Computed values

outward diffusion of H at the Pd(100) surface, 1.6 H atoms/nm², from its most stable site up to 2.15 Å deep to that on the surface, no tunneling; r2SCAN+rVV10 + harmonic transition-state theory on rescaled rev-vdW-DF2 geometries and vibrations; log10 of the rate constant in s⁻¹ (200 °C) 12.9; log10 of the rate constant in s⁻¹ (300 °C) 12.9; log10 of the rate constant in s⁻¹ (400 °C) 13.0
amorphous HfF4 model, reaction HfCl4* → Hf vacancy + HfCl4(g) at a top Hf atom (originally bonded to 6 F), simulation cell with a 1.39 nm² cross-section parallel to the surface; rev-vdW-DF2//r2SCAN+rVV10 (remark: not checked against measurements; a state may be metastable; one site of one small amorphous model); desorption energy of the etch product 1.45 eV
fluorinated (-111) facet of m-ZrO2 carrying 18.0 F per square nanometre, top Zr atom (originally bonded to already come out onto the surface, 6.4 Å from its site, and has 6 F) carrying 3 hfac (the surface has 3 F fewer), with surface reconstruction, 1.33 nm² surface cell; r2SCAN+rVV10 (remark: crowded by its periodic images; the surface has many rebuilt forms, and lower ones may exist; the surface is metastable, as it has a lower form); Bader charge of the Zr atom 2.83 e; total Bader charge of the ligands -2.01 e; outward displacement of the Zr atom -0.03 Å; length of the Zr atom's shortest bond to the surface 2.11 Å; number of the Zr atom's remaining bonds to the surface 3
amorphous Si2N2O surface terminated with 1.7 NH2, 3.4 OH and 3.4 NH groups per nm², reaction O-H* + B2H6 → O-BH2* + BH3* + H2 (with further changes of bonds), cell footprint 1.18 nm²; optB88-vdW//r2SCAN+rVV10 (remark: r2SCAN+rVV10 missed its lab check on barriers; a lower path may exist; its edge-sharing tetrahedra may be unusually reactive; one patch of a glass that a learned potential made; other bonds change too; the slab has a lower form); activation barrier (from the adsorbed state) 0.85 eV; transition-state energy (relative to the separated reactants) 0.40 eV
α-cristobalite SiO2(101) surface with 4.9 single silanol groups per nm², Hf atom (in Cl3H2Hf2O3; bonded to 2 O and 3 Cl) of the adsorbed product of the step Hf-O-H* + HfCl4 → Hf-O-HfCl3* + HCl (earlier: HfCl4 binds at O-H and loses Cl as HCl, then H2O replaces the grafted group's Cl with OH, releasing HCl (three times)), adsorbate coverage of 0.61 per nm²; HSE06 ΔSCF on r2SCAN+rVV10 geometries (remark: not checked against measurements; the product may have lower forms; less sure for a transition metal in a compound); core-level Hf 4f7/2 binding-energy shift (relative to Hf bonded to 4 Cl in gaseous HfCl4) -1.28 eV
5-layer MoS2 slab with the stacking sequence AbA-BcB-AbA-BaB-AbA, stacking listed bottom to top, anions in uppercase; r2SCAN+rVV10 (remark: not checked against measurements); conduction band minimum relative to the vacuum above (at 0.53 of the way from Γ to K) -4.402 eV; share of the conduction band minimum on layer 1 from the bottom 4 %; share of the conduction band minimum on layer 2 from the bottom 12 %; share of the conduction band minimum on layer 3 from the bottom 33 %; share of the conduction band minimum on layer 4 from the bottom 37 %; share of the conduction band minimum on layer 5 from the bottom 14 %
solid Fe(C4H6)(CO)3 (C4H6 has SMILES C=CC=C), molecular crystal, space group P212121; rev-vdW-DF2 (remark: this method missed its lab check on differences between like compounds; this functional's sublimation energies depend on the pseudopotentials); static sublimation energy (no vibrations) 72.8 kJ/mol; sublimation enthalpy at 298 K 67.4 kJ/mol; energy to separate the crystal into unrelaxed molecules 73.7 kJ/mol; energy change of a free molecule on relaxing from its shape in the crystal -0.9 kJ/mol
cubic diamond (C), gallium substitutional (Ga_C), total spin moment of 2 μB in the +1 charge state and 1 μB in the 0 charge state; DD-r2SCAN (remark: such values missed their lab check); vertical emission energy if radiative (electron capture at charge +1) 5.14 eV; vertical photoionization energy (electron release from charge 0) 5.57 eV; vertical photoionization energy (hole release from charge +1) 0.45 eV
bare TiN (100) substrate, O atom (bonded to C and Si, and to Ti of the surface) of intact adsorbed SiMe3(OEt), adsorbate coverage of 0.86 per nm²; RPBE ΔSCF on r2SCAN+rVV10 geometries (remark: not checked against measurements; the hole is probably overscreened in this small cell); core-level O 1s binding-energy shift (relative to O bonded to C and Si in gaseous SiMe3(OEt), after adding the adsorbate-free surface's work function) -0.75 eV
bare CoSi2(111) slab whose topmost trilayer is Si–Co–Si, Si atom (in C2H8NSi; bonded to 2 H and N, and to Co of the surface) of reacted SiH3(NMe2) (split into C2H8NSi (on Co and Si) and H (on Co and Si)), adsorbate coverage of 0.91 per nm²; r2SCAN ΔSCF on r2SCAN+rVV10 geometries (remark: its lab check passed, but had no case like this; other products may be lower); core-level Si 2p3/2 binding energy (from the Fermi level, calibrated to one measured line) 100.16 eV; core-level Si 2p3/2 binding-energy shift (relative to the substrate's own line) 0.77 eV; initial-state part of the Si 2p3/2 shift (relative to the substrate's own line) 0.04 eV; final-state (screening) part of the Si 2p3/2 shift (relative to the substrate's own line) 0.73 eV
InP, antimony-on-indium substitution (Sb_In), charge +2, atom: In with 4 P at 2.54 to 2.63 Å, 4.2 Å from the defect; PBEsol ΔSCF on r2SCAN geometries (remark: such values missed their lab check, which had only other elements; one k-point can split like atoms by about 0.3 eV); core-level In 3d binding-energy shift (relative to the perfect crystal) 0.52 eV
SiHCl3 + Si2H6 → SiH3SiHCl2 + SiH3Cl (silylation, gas phase); CCSD(T)//ωB97X-D3(BJ) (remark: not checked against measurements); reaction enthalpy at 298 K 8.3 kJ/mol